DFT results

* orthorhombic Al2Mo [Cmmm]: HSE06 density of states within about 0.2 eV of the Fermi energy 0.431 states/eV per atom, polycrystalline shear modulus in the Voigt-Reuss-Hill approximation 92.46 GPa, Young's modulus (Voigt–Reuss–Hill average) 231.1 GPa, Hill-averaged Poisson ratio 0.250, vL (polycrystal) 7.073 km s⁻¹, aggregate shear-wave velocity VS 4.084 km s⁻¹
* orthorhombic Ag3AuLa2 [Pmm2]: LDA density of states within about 0.2 eV of the Fermi energy 0.830 states/eV per atom